V2Pd (P4/nmm), at 2 GPa
functional: hybrid DFT (HSE06)
remark: without LO-TO splitting
highest-frequency Γ mode without LO–TO splitting: 358 cm-1

Ba4PbO5 (I4), +3% biaxial strain in the (001) plane, other dimensions held
functional: DFT-PBEsol
remark: without LO-TO splitting
highest-frequency Γ mode without LO–TO splitting: 372 cm-1

CdAs2 (I4122)
functional: DFT-PBEsol
remark: without LO-TO splitting
highest-frequency Γ mode without LO–TO splitting: 253 cm-1

Ga2TeSe (R3m)
functional: MACE-MPA-0+D3(BJ) (machine-learned potential)
remark: without LO-TO splitting
highest-frequency Γ mode without LO–TO splitting: 264 cm-1

NbP2 (C2/m)
functional: DFT (r2SCAN)
remark: without LO-TO splitting
highest-frequency Γ mode without LO–TO splitting: 439 cm-1

SrOBr (C2/m), at 3 GPa
functional: rVV10
remark: without LO-TO splitting
highest-frequency Γ mode without LO–TO splitting: 744 cm-1

NbCuNi6 (Cmmm), -1% biaxial strain in the (001) plane
functional: DFT (r2SCAN)
remark: without LO-TO splitting
highest-frequency Γ mode without LO–TO splitting: 286 cm-1

Sb2Se2Te (R-3m), -3% uniaxial strain along [11-20]
functional: vdW-DF3-opt1
remark: without LO-TO splitting
highest-frequency Γ mode without LO–TO splitting: 191 cm-1

W2Re (Cmmm)
functional: DFT-PBEsol
remark: without LO-TO splitting
highest-frequency Γ mode without LO–TO splitting: 209 cm-1

Cu2SnS2Se (Cmc21)
functional: DFT (r2SCAN)
remark: without LO-TO splitting
highest-frequency Γ mode without LO–TO splitting: 348 cm-1

SrCdZn (P4/nmm)
functional: DFT-PBEsol
remark: without LO-TO splitting
highest-frequency Γ mode without LO–TO splitting: 139 cm-1

LiTlS (P3m1)
functional: DFT (r2SCAN)
remark: without LO-TO splitting
highest-frequency Γ mode without LO–TO splitting: 373 cm-1

Sr2Fe2OS2H2 (I4/mmm)
functional: hybrid DFT (HSE06)
remark: without LO-TO splitting
highest-frequency Γ mode without LO–TO splitting: 946 cm-1

CoRh2Ni (I-4m2)
functional: SevenNet-l3i5 (machine-learned potential)
remark: without LO-TO splitting
highest-frequency Γ mode without LO–TO splitting: 250 cm-1

GdScO2 (R-3m)
functional: DFT-PBEsol
remark: without LO-TO splitting
highest-frequency Γ mode without LO–TO splitting: 620 cm-1

Sn4Se3S (Cm)
functional: DFT-PBEsol
remark: without LO-TO splitting
highest-frequency Γ mode without LO–TO splitting: 265 cm-1

W3Hg (Pm-3n), on the lattice of Ta3Hg
functional: SevenNet-0 (machine-learned potential)
remark: without LO-TO splitting
highest-frequency Γ mode without LO–TO splitting: 171 cm-1

Cd3GeI8 (R-3m)
functional: vdW-DF-cx
remark: without LO-TO splitting
highest-frequency Γ mode without LO–TO splitting: 162 cm-1

Cs3SO4F (P-43m)
functional: vdW-DF2
remark: without LO-TO splitting
highest-frequency Γ mode without LO–TO splitting: 931 cm-1

Nb4N5 (I4/m), -0.75% uniaxial strain along [100]
functional: DFT (r2SCAN)
remark: without LO-TO splitting
highest-frequency Γ mode without LO–TO splitting: 669 cm-1

Pt2CuAl2 (P3m1)
functional: PET-OMat-S (machine-learned potential)
remark: without LO-TO splitting
highest-frequency Γ mode without LO–TO splitting: 337 cm-1

kesterite Cu2ZnGeS4 (I-4), +3% biaxial strain in the (110) plane
functional: hybrid DFT (HSE06)
remark: without LO-TO splitting
highest-frequency Γ mode without LO–TO splitting: 370 cm-1

palmierite-type Ba3Nb2O8 (R-3m)
functional: hybrid DFT (HSE06)
remark: without LO-TO splitting
highest-frequency Γ mode without LO–TO splitting: 875 cm-1

Co3PtN (Pm-3m)
functional: hybrid DFT (HSE06)
remark: without LO-TO splitting
highest-frequency Γ mode without LO–TO splitting: 618 cm-1